## TiTaCr4 [F-43m], neutral titanium vacancy (V(Ti)), 24-atom cell, from the pure elements
HSE06 hybrid DFT results
remark: doubtful: it includes the strain energy of another functional's geometry
formation energy: 5.8 eV

## Ru3Co [P63/mmc], (0001) surface, 8.3 Å film
mBEEF results
work function: 5.1 eV

## CuAlTe2 [Pm], freestanding sheet, 3 layers
TASK results
electron affinity: 2.5 eV

## Cd3S2Te(100) surface [Imm2], 8.5 Å film
Stillinger-Weber (force field) results
surface energy: 0.8 J/m2

## MgPb2SnTe4 [P2/m], neutral lithium interstitial defect (Li(i)), 32-atom cell
r2SCAN meta-GGA results
largest shift of a host atom: 0.350 Å

## CaLa [P4/nmm]
MACE-MPA-0 (machine-learned potential) results
volume: 40 Å³/atom

## MgSc2Hf [R-3m], (10-10) surface, 3.7 Å film
HSE12 results
remark: doubtful: a label or description may not fit the structure that was computed
work function: 3.5 eV

## MgHgSe2 [I-42d], (110) surface, 10.6 Å film
LAK results
remark: doubtful: it includes the strain energy of another functional's geometry
surface energy: 0.4 J/m2

## LaZnPS [R-3m]
DFT (PBEsol) results
elastic constant C44: 34.73 GPa
Poisson's ratio (Hill average): 0.322
longitudinal speed of sound in a polycrystal: 4.530 km/s
transverse speed of sound in a polycrystal: 2.321 km/s
elastic Debye temperature: 275.1 K

## NiS2, substitutional platinum on the nickel site (Pt(Ni)) in a sheet, 1 in 8
r2SCAN meta-GGA results
substitution energy: -0.1 eV

## Ge5Si3 [P-4m2], Sb substituting for Ge (site 3 of 3), 1 in 20
PET-OMAD-S (machine-learned potential) results
substitution energy: 0.8 eV

## Sr2Rh4CuSb3 [P-4m2]
DFT (PBEsol) results
remark: doubtful: it relaxed to a cell whose proportions differ from the given one's by over 8%
density of states within about 0.4 eV of the Fermi level: 0.613 states/eV per atom